Relaxed structures from a DFT study of interstitial H at the P core of the perfect 60° dislocation in InP (F-43m)

They can include metastable forms and reference structures, such as a clean host or a free molecule. Learned potentials proposed many of the starting structures, and made any amorphous part.

The defect in the dipole's cell (HIn288P288, charge +1), relaxed in r2SCAN:
577
Lattice="19.6787 -20.5315 -0.9592 23.5939 20.5315 0.4259 0 0 16.707" pbc="T T T"
P 25.758 -0.471 -0.335
P 23.932 -3.846 -0.054
In 19.057 -2.971 -0.057
P 16.711 -3.88 0.04
In 26.344 -2.989 -0.048
P 21.712 -7.255 0.127
P 29.09 -7.186 0.144
In 24.118 -6.407 0.096
P 31.574 -3.566 0.097
P 21.517 -17.531 0.205
In 23.97 -16.652 0.199
P 24.137 -14.087 0.222
In 26.581 -13.253 0.229
P 26.642 -10.668 0.194
In 21.778 -9.816 0.2
In 29.076 -9.797 0.223
In 16.908 -6.425 0.206
In 31.516 -6.221 0.197
In 16.81 -16.684 0.266
P 16.953 -14.131 0.333
In 19.345 -13.24 0.259
P 19.379 -10.683 0.258
In 14.627 -9.866 0.392
P 14.555 -7.335 0.397
In 12.052 -3.324 0.419
In 34.202 -2.89 0.41
P 12.244 -10.717 0.528
In 9.809 -6.661 0.632
P 42.142 -0.466 0.579
In 37.472 0.436 0.613
P 35 -0.414 0.694
P 7.393 -7.35 0.757
P 9.742 -4.164 0.789
P 38.004 2.956 0.766
In 5.36 -2.932 0.924
In 33.45 4.063 0.94
In 35.859 7.297 0.885
P 33.441 6.568 0.999
P 6.062 -0.434 1.125
In 1.318 0.469 1.098
P 31.092 3.181 1.068
In 31.008 10.665 1.101
In 8.559 0.42 1.194
P 9.219 2.917 1.196
In 28.657 7.344 1.173
P 28.61 9.868 1.203
In 11.794 3.673 1.344
P 11.771 6.292 1.278
P 26.308 6.419 1.304
In 14.196 7.23 1.337
P 14.208 9.839 1.265
P 21.487 9.817 1.343
In 16.647 10.681 1.33
In 23.885 10.695 1.306
P 16.725 13.263 1.33
P 23.95 13.252 1.343
In 26.343 14.154 1.293
In 26.447 3.875 1.359
P 19.12 6.398 1.39
In 21.525 7.257 1.373
In 19.172 14.096 1.367
P 19.4 16.658 1.433
P 26.546 16.707 1.388
In 21.857 17.547 1.434
P 16.868 2.969 1.465
P 24.106 2.958 1.474
In 19.28 3.837 1.484
P 14.946 -0.527 1.575
P 22.161 -0.462 1.734
P 29.319 -0.419 1.72
In 17.306 0.425 1.661
In 24.527 0.427 1.719
P 20.281 -3.849 2.049
In 22.665 -2.988 2.01
In 31.423 0.857 2.024
P 27.678 -3.801 2.076
In 15.511 -3.024 2.108
In 30.119 -2.893 2.123
P 25.374 -7.242 2.196
In 20.49 -6.401 2.209
In 27.796 -6.378 2.215
P 17.939 -17.572 2.344
In 20.355 -16.657 2.299
P 20.524 -14.099 2.341
In 22.939 -13.229 2.311
P 22.992 -10.664 2.29
P 30.276 -10.709 2.329
In 25.412 -9.816 2.276
P 18.11 -7.275 2.295
P 32.729 -7.155 2.31
In 15.808 -13.244 2.432
In 18.191 -9.824 2.351
P 15.812 -10.705 2.469
In 13.369 -6.513 2.504
In 35.202 -6.384 2.456
P 13.233 -3.981 2.521
P 35.389 -3.807 2.506
In 11.05 -9.921 2.634
In 37.907 -2.991 2.566
P 11.014 -7.41 2.704
P 38.565 -0.485 2.694
In 41.017 0.431 2.672
In 34.049 0.681 2.824
In 6.28 -6.448 2.866
In 8.768 -3.183 2.925
In 36.952 3.918 2.868
P 6.369 -3.909 2.993
P 34.559 3.162 3.006
P 37.014 6.445 2.959
In 32.259 7.369 3.104
P 2.456 -0.426 3.178
In 4.922 0.471 3.214
P 5.48 3 3.244
In 29.917 4.046 3.169
P 29.868 6.554 3.248
P 32.218 9.882 3.173
P 9.559 -0.744 3.252
In 7.984 3.814 3.283
P 8.103 6.394 3.285
In 27.443 10.724 3.305
In 13.004 10.755 3.34
P 13.15 2.863 3.43
P 15.457 6.384 3.438
In 10.562 7.209 3.356
In 25.115 7.281 3.397
P 17.863 9.818 3.423
P 25.066 9.831 3.388
In 20.284 10.671 3.433
P 27.477 13.263 3.368
In 22.778 14.115 3.439
P 27.646 3.01 3.453
In 15.57 3.804 3.524
P 22.736 6.398 3.464
In 17.882 7.245 3.469
P 20.362 13.236 3.452
P 23.008 16.671 3.514
In 25.427 17.592 3.486
In 13.61 0.297 3.557
P 20.521 2.97 3.591
In 22.901 3.844 3.551
P 18.552 -0.453 3.79
P 25.759 -0.47 3.842
In 20.927 0.429 3.792
In 28.077 0.5 3.77
P 23.933 -3.846 4.123
In 19.058 -2.974 4.119
In 26.345 -2.988 4.129
P 16.712 -3.877 4.222
P 21.713 -7.255 4.304
P 29.089 -7.183 4.322
In 24.118 -6.407 4.273
P 31.574 -3.564 4.274
P 21.517 -17.531 4.381
In 16.81 -16.685 4.442
In 23.971 -16.652 4.375
P 24.137 -14.087 4.399
In 19.346 -13.241 4.436
In 26.579 -13.249 4.41
P 19.381 -10.684 4.435
P 26.642 -10.665 4.373
In 21.779 -9.815 4.377
In 29.075 -9.794 4.404
In 16.911 -6.421 4.384
In 31.516 -6.219 4.375
P 11.443 -0.647 4.409
P 16.954 -14.132 4.509
In 14.627 -9.862 4.568
P 14.559 -7.331 4.579
In 12.06 -3.1 4.627
In 34.202 -2.89 4.587
P 12.246 -10.717 4.706
In 9.822 -6.63 4.811
P 42.142 -0.467 4.752
In 37.473 0.436 4.79
P 7.407 -7.335 4.935
P 35 -0.414 4.871
P 38.004 2.956 4.943
P 9.803 -4.138 4.973
In 5.347 -2.933 5.1
In 33.45 4.063 5.116
In 35.86 7.298 5.062
P 31.092 3.181 5.245
P 33.442 6.569 5.176
P 6.047 -0.449 5.3
In 8.574 0.394 5.303
In 1.319 0.468 5.269
In 31.015 10.678 5.278
P 9.217 2.904 5.365
P 11.774 6.267 5.449
In 28.66 7.35 5.35
P 14.208 9.834 5.441
P 28.617 9.875 5.381
In 11.795 3.626 5.488
In 26.449 3.879 5.536
P 26.312 6.423 5.481
In 14.19 7.221 5.51
P 21.485 9.815 5.52
In 16.645 10.678 5.507
In 23.883 10.693 5.483
P 23.948 13.25 5.519
P 16.724 13.261 5.506
In 19.171 14.095 5.543
In 26.34 14.15 5.469
P 16.864 2.965 5.64
P 19.118 6.396 5.566
In 21.523 7.255 5.55
P 19.399 16.657 5.609
P 26.538 16.701 5.563
In 21.856 17.547 5.608
P 14.941 -0.541 5.717
P 24.108 2.96 5.652
In 19.273 3.833 5.661
In 17.285 0.42 5.839
P 22.165 -0.461 5.914
P 29.319 -0.419 5.897
In 24.529 0.429 5.897
P 20.283 -3.848 6.226
In 22.667 -2.988 6.187
In 31.423 0.857 6.202
P 27.678 -3.801 6.254
In 15.507 -3.01 6.297
In 30.119 -2.892 6.301
P 25.373 -7.241 6.374
In 20.491 -6.4 6.386
In 27.795 -6.378 6.393
P 17.94 -17.574 6.52
In 20.356 -16.658 6.475
P 20.524 -14.1 6.519
In 22.939 -13.23 6.488
P 22.991 -10.664 6.468
P 30.276 -10.719 6.504
In 18.192 -9.824 6.528
In 25.412 -9.815 6.455
P 18.112 -7.275 6.472
P 32.728 -7.158 6.486
In 15.809 -13.245 6.607
P 15.814 -10.707 6.642
In 35.201 -6.386 6.632
In 13.362 -6.495 6.676
P 13.229 -3.973 6.681
P 35.389 -3.808 6.682
In 37.907 -2.992 6.742
In 11.05 -9.918 6.811
In 41.019 0.429 6.847
P 11.015 -7.409 6.881
P 38.566 -0.486 6.87
In 6.28 -6.447 7.042
In 34.049 0.681 7.001
In 36.952 3.918 7.045
In 8.766 -3.177 7.086
P 37.015 6.445 7.136
P 6.368 -3.911 7.165
P 34.559 3.162 7.183
In 29.917 4.046 7.346
In 32.259 7.371 7.28
P 32.218 9.883 7.35
P 9.533 -0.737 7.412
P 2.443 -0.428 7.354
In 4.908 0.466 7.38
P 5.477 2.994 7.419
In 7.984 3.802 7.449
P 29.868 6.554 7.425
P 8.103 6.385 7.459
In 10.565 7.195 7.523
In 27.443 10.723 7.482
In 13.003 10.751 7.515
P 27.477 13.262 7.544
P 13.141 2.847 7.593
P 27.646 3.011 7.63
P 15.452 6.377 7.612
P 22.735 6.397 7.641
In 17.876 7.24 7.645
In 25.114 7.281 7.573
P 17.86 9.814 7.6
P 25.066 9.83 7.564
In 20.281 10.669 7.609
P 20.36 13.233 7.628
In 22.776 14.113 7.615
In 13.562 0.27 7.676
In 15.557 3.793 7.695
In 22.898 3.844 7.728
P 23.002 16.669 7.689
In 25.42 17.59 7.66
P 20.518 2.97 7.767
In 28.076 0.5 7.948
P 18.55 -0.453 7.963
P 25.758 -0.47 8.021
In 20.923 0.429 7.969
P 23.932 -3.845 8.302
In 19.058 -2.973 8.296
In 26.343 -2.987 8.306
P 16.717 -3.88 8.4
In 23.972 -16.656 8.549
P 26.643 -10.67 8.549
P 21.712 -7.254 8.482
P 29.089 -7.188 8.498
In 24.117 -6.406 8.451
P 31.574 -3.566 8.451
P 21.516 -17.533 8.558
In 16.811 -16.688 8.618
P 24.138 -14.09 8.575
In 26.582 -13.256 8.584
In 19.346 -13.24 8.613
P 19.38 -10.683 8.613
In 21.778 -9.815 8.554
In 29.076 -9.8 8.579
In 16.91 -6.421 8.561
In 31.516 -6.222 8.551
P 11.404 -0.644 8.589
P 16.955 -14.135 8.683
In 14.627 -9.866 8.739
P 14.559 -7.337 8.742
In 12.056 -3.095 8.782
In 34.202 -2.89 8.763
P 12.245 -10.716 8.884
P 42.139 -0.468 8.931
In 9.82 -6.627 8.985
P 35.002 -0.415 9.047
In 37.475 0.435 8.966
P 7.406 -7.338 9.111
P 9.799 -4.138 9.14
P 38.005 2.955 9.119
In 35.859 7.299 9.24
In 5.339 -2.937 9.267
In 33.45 4.063 9.293
In 8.54 0.385 9.45
In 1.314 0.467 9.447
P 31.092 3.181 9.421
P 33.442 6.569 9.352
P 6.022 -0.451 9.472
P 9.207 2.893 9.538
In 28.659 7.349 9.527
In 31.014 10.677 9.454
In 11.786 3.613 9.648
P 11.772 6.257 9.622
P 14.206 9.829 9.617
P 28.616 9.873 9.557
In 26.337 14.148 9.644
In 26.447 3.877 9.713
P 19.115 6.393 9.742
P 26.31 6.421 9.658
In 14.187 7.215 9.683
In 21.52 7.253 9.726
P 21.483 9.813 9.696
In 16.643 10.675 9.682
In 23.881 10.691 9.659
P 23.945 13.248 9.695
P 16.722 13.258 9.683
In 19.169 14.094 9.719
P 26.531 16.698 9.737
P 16.857 2.961 9.813
P 24.106 2.959 9.828
In 19.266 3.829 9.835
P 19.397 16.656 9.786
In 21.853 17.546 9.785
P 14.925 -0.546 9.876
In 17.269 0.413 10.005
P 22.159 -0.461 10.093
P 29.32 -0.419 10.074
In 24.525 0.428 10.075
P 20.279 -3.847 10.407
P 27.678 -3.802 10.43
In 22.663 -2.987 10.366
In 31.423 0.857 10.377
In 15.508 -3.003 10.468
In 30.119 -2.893 10.477
P 22.991 -10.665 10.644
In 25.412 -9.817 10.63
P 25.373 -7.243 10.55
In 20.489 -6.399 10.564
In 27.795 -6.379 10.569
P 17.939 -17.573 10.699
In 20.356 -16.659 10.652
P 20.524 -14.101 10.696
In 22.939 -13.23 10.664
P 30.277 -10.724 10.68
In 18.191 -9.821 10.706
P 18.109 -7.271 10.652
P 32.728 -7.159 10.663
In 15.81 -13.249 10.782
P 15.815 -10.712 10.813
In 13.364 -6.518 10.84
In 35.2 -6.386 10.809
P 13.238 -3.999 10.822
P 35.39 -3.809 10.859
In 37.908 -2.992 10.92
In 11.047 -9.917 10.988
P 38.567 -0.487 11.048
In 41.02 0.429 11.027
P 11.009 -7.407 11.059
In 6.273 -6.455 11.215
In 8.743 -3.192 11.244
In 34.05 0.68 11.177
In 36.952 3.917 11.221
P 6.349 -3.919 11.337
P 37.015 6.443 11.312
P 34.559 3.161 11.359
P 2.438 -0.429 11.534
In 29.917 4.045 11.522
In 32.258 7.369 11.456
P 32.216 9.881 11.526
P 9.48 -0.744 11.562
In 4.901 0.465 11.556
P 5.475 2.992 11.597
In 7.984 3.796 11.62
P 8.104 6.379 11.637
P 29.867 6.553 11.601
In 10.566 7.189 11.695
In 25.112 7.278 11.75
P 25.063 9.827 11.74
In 13.002 10.749 11.69
In 27.44 10.719 11.658
P 27.471 13.257 11.719
In 13.562 0.279 11.841
P 13.137 2.849 11.766
P 27.645 3.009 11.806
P 15.451 6.376 11.788
P 22.733 6.394 11.817
In 17.876 7.239 11.821
P 17.859 9.813 11.776
In 20.28 10.667 11.785
P 20.358 13.232 11.805
In 22.774 14.112 11.791
In 25.417 17.589 11.835
P 20.514 2.968 11.942
In 15.557 3.793 11.87
In 22.896 3.841 11.904
P 23 16.668 11.866
P 18.535 -0.454 12.137
In 20.913 0.427 12.147
In 28.076 0.499 12.124
P 25.759 -0.471 12.196
P 23.932 -3.846 12.478
In 19.049 -2.972 12.474
In 26.344 -2.989 12.483
In 24.117 -6.407 12.627
P 16.701 -3.866 12.585
P 31.574 -3.566 12.627
P 21.516 -17.533 12.736
In 23.971 -16.654 12.725
P 26.643 -10.67 12.725
In 21.778 -9.815 12.731
P 21.711 -7.254 12.658
P 29.089 -7.188 12.674
In 16.906 -6.412 12.738
In 31.516 -6.222 12.727
P 11.384 -0.68 12.66
In 16.81 -16.685 12.796
P 24.137 -14.089 12.752
In 26.581 -13.256 12.759
In 19.345 -13.241 12.789
P 19.379 -10.683 12.789
In 29.076 -9.8 12.753
P 16.953 -14.132 12.863
In 14.631 -9.88 12.913
P 14.565 -7.353 12.907
In 12.056 -3.144 12.9
In 34.202 -2.89 12.94
P 12.245 -10.72 13.058
P 42.142 -0.467 13.111
In 37.474 0.435 13.143
In 9.816 -6.625 13.166
P 35.001 -0.415 13.224
P 7.403 -7.339 13.287
P 9.784 -4.13 13.312
P 38.004 2.955 13.297
In 5.332 -2.937 13.439
In 35.858 7.295 13.415
In 33.449 4.061 13.469
P 33.441 6.567 13.528
P 6.022 -0.453 13.649
In 8.542 0.38 13.62
In 1.319 0.467 13.63
P 31.092 3.179 13.597
In 31.012 10.674 13.63
P 9.207 2.886 13.718
In 28.658 7.348 13.703
P 28.614 9.872 13.733
In 11.781 3.612 13.816
P 11.773 6.255 13.802
P 26.309 6.42 13.834
P 14.206 9.831 13.794
In 23.88 10.69 13.835
In 26.335 14.147 13.819
In 26.447 3.876 13.889
P 19.114 6.391 13.918
In 14.188 7.219 13.856
In 21.52 7.251 13.902
P 21.482 9.812 13.873
In 16.644 10.677 13.858
P 23.943 13.247 13.872
P 16.723 13.259 13.86
In 19.17 14.095 13.897
P 26.526 16.698 13.913
P 16.854 2.958 13.99
P 24.106 2.958 14.003
In 19.266 3.827 14.012
P 19.399 16.657 13.964
In 21.857 17.546 13.965
P 14.879 -0.521 14.105
P 29.319 -0.42 14.25
In 17.254 0.402 14.18
In 24.526 0.427 14.25
P 22.161 -0.463 14.265
In 22.664 -2.989 14.541
P 20.279 -3.848 14.58
P 27.678 -3.803 14.606
In 31.423 0.855 14.554
P 25.374 -7.243 14.726
In 20.488 -6.4 14.74
In 27.796 -6.379 14.745
In 15.49 -2.994 14.658
In 30.119 -2.894 14.654
In 20.355 -16.658 14.829
In 22.939 -13.23 14.84
P 22.991 -10.665 14.82
In 25.412 -9.817 14.805
P 18.108 -7.273 14.824
P 32.728 -7.158 14.839
P 17.938 -17.572 14.875
P 20.524 -14.1 14.872
P 30.276 -10.718 14.856
In 18.19 -9.823 14.881
H 11.878 -1.351 14.925
In 15.809 -13.245 14.962
P 15.812 -10.706 14.998
In 13.378 -6.549 15.006
In 35.201 -6.386 14.985
P 13.23 -4.034 14.979
P 35.39 -3.808 15.036
In 37.907 -2.991 15.096
In 11.045 -9.925 15.161
P 11.012 -7.415 15.231
P 38.566 -0.486 15.225
In 41.018 0.431 15.204
In 6.268 -6.463 15.392
In 8.726 -3.215 15.425
In 34.049 0.681 15.354
In 36.951 3.918 15.398
P 6.333 -3.925 15.513
P 34.558 3.162 15.536
P 37.014 6.444 15.489
In 32.257 7.366 15.633
P 2.453 -0.427 15.716
In 4.918 0.472 15.737
In 29.916 4.043 15.698
P 32.214 9.878 15.703
P 9.396 -0.735 15.797
P 5.478 2.998 15.774
In 7.984 3.798 15.799
P 8.103 6.381 15.813
P 29.866 6.551 15.778
In 27.438 10.717 15.834
In 10.562 7.197 15.869
In 25.112 7.278 15.926
P 25.062 9.827 15.917
In 13.003 10.752 15.867
P 27.466 13.255 15.896
P 13.14 2.929 15.98
P 27.645 3.009 15.983
P 15.458 6.399 15.967
P 22.733 6.395 15.994
In 17.887 7.25 15.998
P 17.864 9.822 15.953
In 20.285 10.672 15.963
P 20.362 13.236 15.982
In 22.778 14.114 15.969
P 23.007 16.671 16.046
In 25.426 17.591 16.018
P 20.517 2.968 16.119
In 15.594 3.829 16.053
In 22.898 3.841 16.08
P 11.53 -0.95 16.239
In 13.749 0.457 16.17
P 18.542 -0.454 16.309
In 20.919 0.427 16.318
In 28.076 0.498 16.3
